According to DFT (LDA), CTe<sub>2</sub> (Ibam) (at 6 GPa) has a density of states within about 0.4 eV of the Fermi energy of 0.378 states/eV per atom.
At the TM level, SnHf<sub>3</sub>Se<sub>7</sub>Te (P3m1) shows a density of states within about 0.4 eV of the Fermi energy of 0.205 states/eV per atom.